{"formula": "pristine W(110)", "case": "reaction [C3H9O3Si]* + Hf(NMe2)4 → NMe2* + [C3H9O3Si]Hf(NMe2)3* (Hf(NMe2)4 = tetrakis(dimethylamido)hafnium) at a full inhibitor layer of trimethoxy(phenyl)silane (bound by SiPh(OMe)3 → SiC9H13O3* + ½ H2; 1.3 per nm²), simulation cell cross-section 1.48 nm²", "xc": "rev-vdW-DF2//r2SCAN+rVV10", "remark": "not checked against measurements", "reaction energy (from the separated reactants to the adsorbed products) [eV]": -1.12}
{"formula": "Sn_Si defect in the topmost plane of the Si-terminated (011) surface of IrSi", "case": "b < a < c setting", "xc": "rev-vdW-DF2", "remark": "this method missed its lab check on pure metals; reference state: a whole plane shifted sideways, so it may depend on the slab's size", "segregation energy (from the like site 4.5 Å deep, negative if this site is favored) [eV]": -1.26}
{"formula": "clean anatase TiO2(101) surface", "case": "ordered monolayer of the thiol C11H24S (R-SH → RS* + H*, R = undecyl, H* on a surface anion)", "xc": "rev-vdW-DF2", "remark": "this kind of calculation missed its lab check; at one density or more, protons moved, so the layer isn't quite the equation's product", "packing density with the lowest energy per molecule (out of 2.58, 3.45 and 5.17) [molecules/nm²]": 2.58}
{"formula": "H-covered Si(100)-p(2×1) with all dimers doubly occupied (one H per dimer Si)", "case": "In atom (in C2H6In; bonded to 2 C, and to Si of the surface) of the adsorbed product of the step Si-H* + InMe3 → Si-InMe2* + CH4, surface concentration Γ = 0.85 nm⁻²", "xc": "r2SCAN ΔSCF on r2SCAN+rVV10 geometries", "remark": "its lab check passed, but had no case like this; its calibration, in a metal, may not carry over; the product may have lower forms", "core-level In 3d5/2 binding energy (from the vacuum level of the adsorbate-free surface, calibrated to one measured line) [eV]": 449.27}
{"formula": "reaction Si2Cl6* → 2 SiCl3* on Si-terminated hexagonal MoSi2(10-11)", "xc": "rev-vdW-DF2", "remark": "not checked against measurements", "reaction energy (each species adsorbed separately) [eV]": -0.83}
{"formula": "amorphous SiO2 with 4.1×10¹⁴ OH/cm²", "case": "reaction hexyne → C6H10(HO)* (in which the surface's Si-O bond parts, with what it took from the surface in brackets; hexyne = 3-hexyne), 1.45 nm² slab cell, gas phase at 10 Pa", "xc": "transition-state theory on r2SCAN+rVV10", "remark": "this method missed its lab check on sticking probabilities; one patch of a glass that a learned potential made; the slab has a lower form; with estimated vibrations", "log10 of the prefactor of the reaction from the adsorbed state in s⁻¹ (250 °C)": 11.0, "log10 of the rate constant of the reaction from the adsorbed state in s⁻¹ (250 °C)": -7.7}
{"formula": "niobium adatom on the silicon-terminated NbSi2(10-12) surface", "xc": "rev-vdW-DF2", "remark": "the surface itself rearranges", "shortest bond from adsorbate Nb to surface Si [Å]": 2.35, "shortest bond from adsorbate Nb to surface Nb [Å]": 2.77}
{"formula": "a-In-Ga-Zn-O (In:Ga:Zn = 1:4:1) containing an H_i defect", "case": "174-atom supercell, sample 3, E_F at the CBM, referenced to ½H2", "xc": "hybrid DFT (HSE06)", "remark": "a learned potential made the glass; the activation energy is too high, to judge by measurements", "lowest formation energy plus long-range migration barrier (charge +1) [eV]": 0.94}